According to DFT-HSE06, a F_O-C_Si pair in α-quartz SiO₂ (net spin moment: 0 μB for charge +1, 1 μB for charge 0, metastable defect configuration for charge +1) (remark: it has rearranged away from the named sites) has an E(+/0) - E_VBM of 5.00 eV and an E_CBM - E(+/0) of 2.83 eV. At the ωB97X-D3(BJ) level, the reactant-side complex (gas-phase ligand exchange, BBr₂CH₃ + Al(CH₃)₃ → BBr(CH₃)₂ + Al(CH₃)₂Br) (S = 0) shows a ΔS(298 K, 1 bar) relative to separated reactants of -210.1 J/(mol K), a d(C–Al) of the additional bond between the reactants of 2.16 Å, a Mayer bond order of the additional C–Al bond between the two reactants of 0.40, a d(H–Al) of the additional bond between the reactants of 2.04 Å, a Mayer bond order of the additional H–Al bond between the two reactants of 0.12 and a d(B–Al) of the additional bond between the reactants of 2.31 Å. According to PBEsol with a finer k-mesh on r2SCAN+rVV10 geometries, (0001)-oriented wurtzite Al₀.₆₇Sc₀.₃₃N between shorted (111)-oriented nickel electrodes (8 cation layers, ordered zigzag chains of the minority cation, mismatch taken up by straining the fcc Ni, abrupt interfaces, no domain walls) (remark: the same calculation in r2SCAN+rVV10 missed its lab check; includes any change in the interface's bonding) has an electron barrier change ΔΦ_n upon polarization switching (away from the electrode minus toward it) of -0.11 eV. At the DFT-r2SCAN level, Ir1 Si1 in Pnma, No. 62 (isostructural with MnP, axes chosen so that b < a < c, pulled parallel to [010], only the axial stress nonzero) (remark: past the first instability in r2SCAN) shows a transverse strain ε_⊥ orthogonal to [100] and the load under an applied tensile strain of 30% of -17.4 %. At the r2SCAN+rVV10 on rescaled r2SCAN geometries level, the bound Ar–vacancy pair, with the vacancy on the N site, in N1 Zr1 in Fm3̄m, No. 225 (remark: not checked against measurements; the small cell strains the interstitial, raising its energy) shows a log10 of the vacancy concentration per host atom required to trap 50% of the Ar at 100 °C of -59.7, a log10 of the vacancy concentration per host atom required to trap 50% of the Ar at 400 °C of -33.0 and a log10 of the vacancy concentration per host atom required to trap 50% of the Ar at 800 °C of -20.6. According to DFT-HSE06, C on O's site next to Lu on Hf's site in monoclinic HfO2 in P21/c (charge +2, spin 1/2, on the O site with 3 Hf at a mean 2.08 Å, about C1 symmetry, nucleus: Hf with 7 O at 2.08 to 2.20 Å, 2.91 Å from the atom with the most spin) has an atomic spin population (Voronoi partitioning) of 0.010 electrons, a s contribution to the site's PAW-sphere spin magnetisation of 0.001 electrons, a p-orbital spin population in the atom's PAW sphere of 0.001 electrons and an atomic d spin population ρ_d (PAW sphere) of 0.008 electrons. According to CCSD(T)//ωB97X-D3(BJ), gaseous NbCl5(NH3) (name: amminepentachloroniobium) (remark: not checked against measurements) has an IE_v of 10.54 eV, an adiabatic ionization potential of 9.76 eV, a vertical electron affinity of 2.58 eV, an adiabatic EA of 2.94 eV and an anion VDE of 3.14 eV. According to ωB97X-D3(BJ), the gas-phase reaction MoOF4 + SiH3NHSiH3 → MoO(N(SiH3)2)F3 + HF (second reactant: a molecular model of an imide bridge; surface modeled: silicon nitride) has an entropy change of the reaction at 298 K and 1 bar of -24.5 J/(mol K). According to r2SCAN+rVV10//rev-vdW-DF2, Rh(EtCp)(chd) adsorbed on Rh(211) precovered with 7.9 O per nm² (1.78 nm² cell, chd: 1,3-cyclohexadiene) (remark: the same calculation in rev-vdW-DF2 missed its lab check on clean surfaces; the layer rearranges into a higher form than its reference, and a lower one may exist; an adsorbate's ring lies on the surface, and has nearly left its metal; the slab's lower magnetic state isn't used) has an E_ads (negative if bound) of -1.94 eV and a coverage-induced change in adsorption energy from the clean surface (positive if weaker) of 2.30 eV. At the HSE06 on r2SCAN+rVV10 geometries level, Ti-substituted Pca2₁ HfO₂, 12.5% of cation sites ((111) thin film, in-plane biaxial strain +2%, one Hf₂₈Ti₄O₆₄ quasirandom supercell, homogeneous ferroelectric switching with the path passing through the tetragonal polymorph) (remark: the tetragonal structure is distorted) shows a calculated bandgap energy (at the transition state) of 4.7 eV. At the DFT-HSE06 level, the point defect Coᵢ in 2H-MoTe₂ shows a shortest Co–Mo separation, defect charge +1 of 2.34 Å, a shortest Co–Mo separation, defect charge 0 of 2.34 Å and a shortest Co–Mo separation, defect charge -1 of 2.35 Å. According to r2SCAN+rVV10, the band of the antisymmetric C-H stretch of CH3 bonded to C (2 modes per cell) at the reacting site after the step N-H* + Ru(EtCp)(dmpd) → N-Ru(EtCp)* + Hdmpd (dmpd = 2,4-dimethylpentadienyl) on β-Si₃N₄(0001) with surface densities of 6.0 nm⁻² for NH₂ and 6.0 nm⁻² for NH (cell area 1.5 nm²) (remark: such values missed their lab check in r2SCAN+rVV10; the product may have lower forms) has a harmonic vibrational frequency (intensity-weighted average) of 3086 cm⁻¹, a Morse estimate of the anharmonic vibrational wave number of 2958 cm⁻¹ and a harmonic vibrational frequency upon H-to-D isotopic substitution of 2285 cm⁻¹. At the TASK level, a polar-face SiO₂/4H-SiC structure with one Si atom near the interface replaced by P (2.3 Å into the amorphous SiO2 from interface 2, the C face, (000-1), of 4H-SiC against SiO2, at a site bonded to 1 C + 3 O) (remark: one site in one model; one charge is only metastable; its depth differs with its charge; the same calculation in HSE06 missed its lab check) shows a +1/0 CTL referenced to the 4H-SiC VBM of 3.88 eV. According to binary-encounter-Bethe (BEB) theory on G0W0 levels//ωB97X-D3(BJ), gaseous ReMe4 (name: tetramethylrhenium) (remark: not checked against measurements) has a maximum total electron ionization cross section σ_max of 21.7 Å² and an electron ionization (EI) cross-section peak energy of 66 eV. At the r2SCAN-D4//ωB97X-D3(BJ) level, the gas-phase ion-pair formation e⁻ + SbMe2(NiPr2) → SbMe2⁻ + NiPr2⁺ (rearranged) + e⁻ (remark: not checked against measurements) shows a thermodynamic threshold (T = 0 K) of 5.89 eV. At the PBEsol ΔSCF on r2SCAN+rVV10 geometries level, an O atom (in C8H20N2OTa; bonded to H and Ta; accepting an H bond from O) of the adsorbed product of the step O-Ta(NtBu)(NEt2)2* + H2O → O-Ta(NtBu)(NEt2)(OH)* + HNEt2 (earlier: Ta(NtBu)(NEt2)3 binds at O-H and loses NEt2 as HNEt2) on hydroxylated hexagonal La2O3(0001), with 10.0 OH per nm² (coverage 0.83 per nm²) (remark: its lab check passed, but had no case like this; one of several forms of this termination; the surface is metastable, as it has a lower form; the substrate's O line converged slowly; the product may have lower forms; a little less sure, as it converged slowly) shows an O 1s BE shift from the substrate signal of 3.01 eV. According to LAK on r2SCAN geometries, an O atom (bonded to 1 In, 1 Ga and 2 Zn; 3.49 Å from the defect) at an O vacancy (charge +2; the missing O was bonded to 1 In, 2 Ga and 1 Zn; nearest metals Zn at 2.4 Å, Ga at 2.5 Å, In at 2.8 Å, Ga at 2.9 Å and Ga at 3.5 Å) in amorphous In-Ga-Zn oxide (In:Ga:Zn = 3:2:1) (remark: such values missed their lab check; a learned potential made the glass) has a ¹⁷O NMR quadrupolar coupling parameter C_Q of -1.77 MHz. At the r2SCAN+rVV10//rev-vdW-DF2 level, HBr on Br-precovered Mo(321) (7.2 Br/nm²) (surface cell area 1.11 nm²) (remark: the same calculation in rev-vdW-DF2 missed its lab check on clean surfaces) shows an E_ads (negative if bound) of -0.42 eV and a coverage-induced change in adsorption energy from the clean surface (positive if weaker) of 0.27 eV. According to HSE06 ΔSCF, an N atom (bonded to 1 B at 1.49 Å and 2 Si at 1.77 Å; bonded to the added B; 5.2 Å into the amorphous Si3N4 from the interface) at a Si dangling bond (backed by three N) with B in place of the Si (charge -2; 6.6 Å into the amorphous Si3N4 from the interface) in a stack of SiO₂/Si₃N₄ (remark: atoms' shifts narrowly missed their lab check; one small model of the interface; its carriers may lie in a trap of the stack's own) has a N 1s chemical shift relative to the same atom in the absence of the defect of -1.13 eV. At the r2SCAN+rVV10 on r2SCAN geometries level, tantalum interstitial in amorphous Si₂N₂O (in the 0 charge state, mean over the most stable site of each cell) (remark: not checked against measurements; a learned potential made the glass; the guest binds to a flaw of the glass in some cells) shows a solution energy referenced to bulk Ta of 1.77 eV and a solution energy relative to an isolated Ta atom of -6.53 eV. According to CCSD(T)//ωB97X-D3(BJ), gaseous BCl2(NEt2) (name: dichloro(diethylamino)borane) (remark: not checked against measurements) has an adiabatic ionization potential of 9.00 eV. According to optB88-vdW//rev-vdW-DF2, the reaction Cu(CH3C(O)CHC(CH2)O)(acac)* → Cu(acac)* + CH3C(O)CHC(CH2)O* on Al/Cu-terminated θ-CuAl2(101) (acac: acetylacetonate) (remark: this method puts whole depositions too far uphill) has a ΔE of reaction with adsorbates at infinite separation of -0.50 eV. According to ωB97X-D3(BJ), gaseous Cr(OHCH2O)(OH)Cl2 has a dipole moment μ of 4.20 D. At the optB86b-vdW level, single-layer SnSe₂ stacked on polar single-layer CuBiP₂Se₆ (√3×√3 on 1×1, 30° rotation, polar layer bearing the strain, dipole-toward-SnSe₂ state minus dipole-away-from-SnSe₂ state) (remark: not checked against measurements) shows a change in the electrostatic potential step ΔV (vacuum above minus vacuum below) of 0.556 V and a shift in mean atomic-site electrostatic potential of SnSe₂ with respect to that of the polar layer of 0.269 V. According to DFT-PBEsol, intergranular diffusion of C in fcc Cu along the (321)[1̄11] symmetric tilt CSL boundary (Σ7) (remark: the same calculation in r2SCAN missed its lab check) has an activation energy for migration of interstitial C along [1̄11] of 0.87 eV and an activation energy for migration of interstitial C along [14̄5] of 0.87 eV. At the rev-vdW-DF2 level, an adlayer of atomic O on Al/Ru-terminated RuAl(110) (1.01 nm² cell) (remark: the surface itself rearranges) shows a work function Φ at 9.9 nm⁻² of 5.91 eV, a Δq_Bader per adsorbate (mean, negative for electron gain) at 9.9 nm⁻² of -1.43 e, a work function Φ at 11.8 nm⁻² of 6.07 eV and a Δq_Bader per adsorbate (mean, negative for electron gain) at 11.8 nm⁻² of -1.39 e. According to DFT-HSE06, Ni on Mg's site in MgO in Fm-3m (charge 0, spin 1, about Oh symmetry, nucleus: Ni with 6 O at 2.11 Å, part of the defect and with the most spin) (remark: transition-metal guests' couplings missed their lab check; much of the isotropic part may be the PAW potential's error; the orbital term is left out, and may be large) has an A_iso(⁶¹Ni) of 74.5 MHz. According to harmonic transition-state theory on r2SCAN+rVV10//rev-vdW-DF2, the reaction Ir(cod)(Cp)* + O* → Ir(Cp)* + cyclo[CH(O)CH2CH2CHCHCH2CH2CH]* on Ir(100) (cod: 1,5-cyclooctadiene) (remark: the same calculation in rev-vdW-DF2 missed its lab check on barriers; the path may rise further; only an estimate, as no saddle converged) has a log₁₀(k_1/s⁻¹), forward step, per site with θ = 1 for each adsorbed reactant, T = 200 °C of -10.0, a log₁₀(k_1/s⁻¹), forward step, per site with θ = 1 for each adsorbed reactant, T = 300 °C of -6.0, a log₁₀(k_1/s⁻¹), forward step, per site with θ = 1 for each adsorbed reactant, T = 400 °C of -3.1 and a lg(k_rev/s⁻¹) at 300 °C, site-normalised, unit coverages of -33.4. At the DFT-r2SCAN level, an In atom (bonded to 5 O; 3.84 Å from the defect) at an O vacancy holding one H (charge -1; as H on metal; the missing O was bonded to 3 In and 1 Ga; nearest metals Ga at 1.8 Å, In at 2.2 Å, In at 2.4 Å, In at 2.7 Å and Ga at 2.8 Å) in In-Ga-O in the amorphous phase (In:Ga at. ratio 1:2) (remark: not checked against measurements; a learned potential made the glass; metals trap two of the electrons, and in HSE06 such forms are almost never as stable as charge +1; includes a lasting rearrangement of the glass; without the cell's charged background, about 0.2 eV higher per unit of positive charge; with the core hole its sign may differ) shows an initial-state indium 1s core-electron binding energy minus its mean value in the film without defects of 0.04 eV and a ΔE_B(In 1s, initial state) with respect to the same site in the defect-free cell of 0.16 eV. At the DFT-HSE06 level, hydrogen interstitial defect in a-In-Hf-O, In/Hf = 5/1 (sample #6 (155 atoms), Fermi level at the CBM, relative to ½H₂) (remark: a learned potential made the glass; the activation energy is too high, to judge by measurements on In-Ga-Zn oxides) shows an E_form,min + E_mig (long-range), charge +1 of 0.25 eV. At the LC-ωPBE level, a Ga dangling bond (backed by two As and one O) near the interface of Al2O3 on Ga-terminated GaAs(001) (0.8 Å into the GaAs from interface 1, the upper cation-terminated (001) face of GaAs against Al2O3, total charge 0, reaction: among the atoms of Ga• + HF, a step that breaks As-Ga, Al-O and F-H and forms Al-F) (remark: one path at one site in one model; an end point may not be fully relaxed; not checked against measurements) shows a reaction energy ΔE_r (E_FS − E_IS) of -1.18 eV. According to r2SCAN+rVV10, a free-standing (111) slab of nonpolar orthorhombic (Pbcn) Hf₀.₅Zr₀.₅O₂ with 5 cation layers (indexed with a = 4.9 Å, b = 5.7 Å, c = 5.2 Å, alternating Hf/Zr layers, coverage of 2 H₂O per 48 Å² surface cell on each side) (remark: this method missed its lab check; the bare film is only metastable; it may have no barrier to the lower form; only metastable) has a mean H₂O uptake energy per molecule, relative to the adsorbate-free film (negative if downhill) of -1.903 eV.